Simulation summary

According to harmonic transition-state theory on RPBE//rev-vdW-DF2, the reaction Al(C2H5)2(dmap)* → Al(C2H5)(dmap)* + C2H5* on Al/Cu-terminated θ-CuAl2(101) (dmap: 1-dimethylamino-2-propoxide) has a log10 of the forward rate constant in s⁻¹ at 200 °C of 5.4, a log10 of the forward rate constant in s⁻¹ at 300 °C of 6.7, a log10 of the forward rate constant in s⁻¹ at 400 °C of 7.5, a log10(k_rev/s⁻¹) at 300 °C, per site at unit coverages of 1.1 and a log10 γ at 300 °C, γ = reaction probability per gas-surface collision of -12.7.

At the harmonic transition-state theory on RPBE//rev-vdW-DF2 level, the reaction Rh(EtCp)(chd)* + H* → Rh(chd)* + EtCpH* on Rh(111) precovered with 10.2 H per nm² (1.57 nm² cell, EtCpH: 1-ethylcyclopentadiene, chd: 1,3-cyclohexadiene) (remark: the path may rise further; only an estimate, as no saddle converged; may be too fast, as any rise to the separated fragments isn't counted) shows a log10(kf/s⁻¹) at 200 °C, per site at unit coverages of 0.2, a log10(kf/s⁻¹) at 300 °C, per site at unit coverages of 2.4 and a log10(kf/s⁻¹) at 400 °C, per site at unit coverages of 3.9.

At the harmonic transition-state theory on r2SCAN+rVV10//rev-vdW-DF2 level, the bond-breaking step CH3CH(CH3)OH* → CH3C(CH3)OH* + hydrogen adatom on ruthenium (0001) with a preadsorbed C2H5 density of 4.9 nm⁻² (1.02 nm² cell) (remark: the same calculation in rev-vdW-DF2 missed its lab check on clean surfaces' barriers; the layer has a lower arrangement that the search missed; the search may have missed a lower arrangement of the layer; may be too fast, as any rise to the separated fragments isn't counted) shows a log10 of the forward rate constant in s⁻¹ at 200 °C of -1.8, a log10 of the forward rate constant in s⁻¹ at 300 °C of 0.7, a log10 of the forward rate constant in s⁻¹ at 400 °C of 2.4 and a log10 γ (reaction probability per gas-phase collision with the surface, no blocking by the layer, 300 °C) of -10.1.

According to harmonic transition-state theory on optB88-vdW//rev-vdW-DF2, the surface step AlI2* + NiCl2* → AlClI2* + NiCl* on the aluminum-terminated (10-11) face of Ni2Al3 (remark: the same calculation in rev-vdW-DF2 missed its lab check on barriers; close to its periodic image, so may depend on the cell's size; the barrier may be far too high, as the top wasn't joined to the reactant; no saddle, as the path falls straight to the products) has a log10(kf/s⁻¹) at 200 °C, per site at unit coverages of 6.4, a log10(kf/s⁻¹) at 300 °C, per site at unit coverages of 7.4, a log10(kf/s⁻¹) at 400 °C, per site at unit coverages of 8.1 and a log10(k_rev/s⁻¹) at 300 °C, per site at unit coverages of 4.6.

According to harmonic transition-state theory on r2SCAN+rVV10//rev-vdW-DF2, CoCl2* dissociation to CoCl* + Cl* over Si-precovered, Si-terminated CoSi2(111) (16.1 adatoms/nm²) (1.12 nm² cell) (remark: the same calculation in rev-vdW-DF2 missed its lab check on clean surfaces' barriers; it may split as it lands) has a log10 of the forward rate constant in s⁻¹ at 200 °C of 3.0, a log10 of the forward rate constant in s⁻¹ at 300 °C of 4.7 and a log10 of the forward rate constant in s⁻¹ at 400 °C of 5.9.

According to harmonic transition-state theory on r2SCAN+rVV10//rev-vdW-DF2, scission of surface-bound Ir(CH2CHCH2)(CO) into surface-bound Ir(CO) and CH2CHCH2 on Ir(100) (remark: the same calculation in rev-vdW-DF2 missed its lab check on barriers) has a log10 of the forward rate constant in s⁻¹ at 200 °C of 9.2, a log10 of the forward rate constant in s⁻¹ at 300 °C of 9.9, a log10 of the forward rate constant in s⁻¹ at 400 °C of 10.4 and a log10(k_rev/s⁻¹) at 300 °C, per site at unit coverages of 9.9.

According to harmonic transition-state theory on RPBE//rev-vdW-DF2, SiF4* dissociation into SiF3* and F* on Si-terminated NbSi2(10-12) with 5.2 preadsorbed Cl atoms per nm² (1.53 nm² cell) (remark: the reactant is unbound in this method, so this means little) has a log10 of the forward rate constant in s⁻¹ at 200 °C of -3.5, a log10 of the forward rate constant in s⁻¹ at 300 °C of -0.8 and a log10 of the forward rate constant in s⁻¹ at 400 °C of 1.1.

At the harmonic transition-state theory on optB88-vdW//rev-vdW-DF2 level, the reaction AlH3(N(CH3)3)* → AlH2(N(CH3)3)* + H* on Al/Sc-terminated Al3Sc(111) precovered with 2.5 Me-amd per nm² (2.03 nm² cell, Me-amd: N,N'-dimethylacetamidinate) (remark: the same calculation in rev-vdW-DF2 missed its lab check on clean surfaces' barriers; the layer rearranges into a higher form than its reference, and a lower one may exist; it may split as it lands; may be too fast, as any rise to the separated fragments isn't counted) shows a log10 of the forward rate constant in s⁻¹ at 200 °C of 11.8, a log10 of the forward rate constant in s⁻¹ at 300 °C of 12.0 and a log10 of the forward rate constant in s⁻¹ at 400 °C of 12.1.

According to harmonic transition-state theory on r2SCAN+rVV10//rev-vdW-DF2, the reaction SiH3CH3* → CH3* + SiH3* on Si-terminated Mo3Si(110) precovered with 8.9 Si per nm² (1.35 nm² cell) (remark: the same calculation in rev-vdW-DF2 missed its lab check on clean surfaces' barriers; the surface itself rearranges) has a log10 of the forward rate constant in s⁻¹ at 200 °C of -3.1, a log10 of the forward rate constant in s⁻¹ at 300 °C of -0.8, a log10 of the forward rate constant in s⁻¹ at 400 °C of 0.8, a log10(k_rev/s⁻¹) at 300 °C, per site at unit coverages of -10.7 and a log10 γ at 300 °C, γ = reaction probability per gas-surface collision of -12.5.

According to harmonic transition-state theory on r2SCAN+rVV10//rev-vdW-DF2, the reaction SiH2I2* → SiH2I* + I* on Si-terminated MnP-type RhSi(011) (axes b < a < c) precovered with 4.4 CH2CHCH2 per nm² (1.58 nm² cell) (remark: the same calculation in rev-vdW-DF2 missed its lab check on clean surfaces' barriers; the layer rearranges into a higher form than its reference, and a lower one may exist; a lower path may have been missed; the saddle is mainly another motion than the bond's breaking) has a log10 of the forward rate constant in s⁻¹ at 200 °C of -7.3, a log10 of the forward rate constant in s⁻¹ at 300 °C of -3.9, a log10 of the forward rate constant in s⁻¹ at 400 °C of -1.5, a log10(k_rev/s⁻¹) at 300 °C, per site at unit coverages of -7.9 and a log10 γ (reaction probability per gas-phase collision with the surface, no blocking by the layer, 300 °C) of -16.6.

At the harmonic transition-state theory on RPBE//rev-vdW-DF2 level, the decomposition of chemisorbed or physisorbed SiClI2 to surface-bound SiClI and I on Si/Ti-terminated Ti5Si3(0001) (remark: the program warned about an electronic state) shows a log10 of the forward rate constant in s⁻¹ at 200 °C of 6.1, a log10 of the forward rate constant in s⁻¹ at 300 °C of 7.2, a log10 of the forward rate constant in s⁻¹ at 400 °C of 8.0 and a log10(k_rev/s⁻¹) at 300 °C, per site at unit coverages of -4.6.

At the harmonic transition-state theory on RPBE//rev-vdW-DF2 level, the bond scission step Co(CH2CHCH2)(CO)3* → Co(CH2CHCH)(CO)3* + H* on the Co/Si-terminated (100) facet of CoSi decorated with Co adatoms at 20.5 nm⁻² (1.56 nm² cell) (remark: may include the slab's own magnetism; an adsorbed state may be short-lived; it may split as it lands; DFT didn't follow the whole path; may be too fast, as any rise to the separated fragments isn't counted) shows a log10 of the forward rate constant in s⁻¹ at 200 °C of 3.8, a log10 of the forward rate constant in s⁻¹ at 300 °C of 5.5 and a log10 of the forward rate constant in s⁻¹ at 400 °C of 6.7.

At the harmonic transition-state theory on r2SCAN+rVV10//rev-vdW-DF2 level, the reaction Mo(CH2CHCH2)Cp(CO)2* + O* → MoCp(CO)2* + CH2CH(CH2)O* on Mo(110) precovered with 9.1 O per nm² (1.75 nm² cell) (remark: the same calculation in rev-vdW-DF2 missed its lab check on clean surfaces' barriers; the barrier may be too high, as the path starts above the reactants' lowest state; the layer rearranges into a higher form than its reference, and a lower one may exist; the barrier may be too low, as DFT didn't follow the whole path; DFT didn't follow the whole path; may be too fast, as any rise to the separated fragments isn't counted) shows a log10(kf/s⁻¹) at 200 °C, per site at unit coverages of -11.2, a log10(kf/s⁻¹) at 300 °C, per site at unit coverages of -7.1 and a log10(kf/s⁻¹) at 400 °C, per site at unit coverages of -4.2.

According to harmonic transition-state theory on r2SCAN+rVV10//rev-vdW-DF2, the reaction Al(CH3CH(CH2)CH3)2(Me-amd)* → Al(CH3CH(CH2)CH3)(Me-amd)* + CH3CH(CH2)CH3* on Al-terminated NiAl(100) (Me-amd: N,N'-dimethylacetamidinate) (remark: the same calculation in rev-vdW-DF2 missed its lab check on barriers; the saddle is mainly another motion than the bond's breaking) has a log10 of the forward rate constant in s⁻¹ at 200 °C of 11.9, a log10 of the forward rate constant in s⁻¹ at 300 °C of 12.0, a log10 of the forward rate constant in s⁻¹ at 400 °C of 12.1, a log10(k_rev/s⁻¹) at 300 °C, per site at unit coverages of 3.1 and a log10 γ at 300 °C, γ = reaction probability per gas-surface collision of 0.0.

According to harmonic transition-state theory on rev-vdW-DF2, Ru(CO)4* dissociation to Ru(CO)3* and CO* on the Al-terminated RuAl(100) surface at a precoverage of 13.0 H nm⁻² (1.07 nm² cell) (remark: this method missed its lab check on clean surfaces' barriers; the layer rearranges into a higher form than its reference, and a lower one may exist; it may split as it lands; the saddle has no imaginary mode on a rigid slab; may be too fast, as any rise to the separated fragments isn't counted) has a log10 of the forward rate constant in s⁻¹ at 200 °C of 11.8, a log10 of the forward rate constant in s⁻¹ at 300 °C of 11.9 and a log10 of the forward rate constant in s⁻¹ at 400 °C of 12.0.

At the harmonic transition-state theory on rev-vdW-DF2 level, the reaction Ta(NH2)Cp2* → Ta(NH2)(Cp)* + (Cp)* on N-terminated ε-TaN(10-11) (remark: this method missed its lab check on barriers) shows a log10 of the forward rate constant in s⁻¹ at 200 °C of 11.0, a log10 of the forward rate constant in s⁻¹ at 300 °C of 11.5, a log10 of the forward rate constant in s⁻¹ at 400 °C of 11.7 and a log10(k_rev/s⁻¹) at 300 °C, per site at unit coverages of 1.9.